Crystal; Symmetry; Method; Remark; Energy of mixing ΔE_mix (reference states: SiPBr and GePBr, both in space group Ima2) [meV per atom]
SiGeP2Br2; C2; rev-vdW-DF2; doubtful: the cell and its end members may not have kept one structure; -29.81